| Formula | Space group | Case | Theory | Remark | Result |
|---|---|---|---|---|---|
| orthorhombic Mo3 Se4 Te4 W1 | Pmm2 | neutral antisite W on the Se sublattice (next to 2 Mo and 1 W), 24-atom supercell | HSE06 | - | calculated HOMO-LUMO energy gap ΔEHL 0.000 eV |
| WO₂Cl₂ (tungsten dioxydichloride) | - | S incorporated on the Cl sublattice in a sheet, with 25% sulfur | HISS | - | calculated HOMO-LUMO energy gap ΔEHL 1.805 eV; total spin magnetic moment of the cell 1 μB; largest single-site spin moment (m_max) 0.658 μB |
| Sn2Zr3Se8 | C2/m | Ga substituting for Sn, 1 in 4 | SCAN+rVV10 | doubtful: a missing or small moment may come from starting with too little spin, or none | calculated HOMO-LUMO energy gap ΔEHL 0.000 eV |
| Sr3ZnPtO6 | R-3c | Cu substituting for Zn, 1 in 4 | HSE06 | - | calculated HOMO-LUMO energy gap ΔEHL 3.184 eV; total spin magnetic moment of the cell 1 μB; largest single-site spin moment (m_max) 0.714 μB |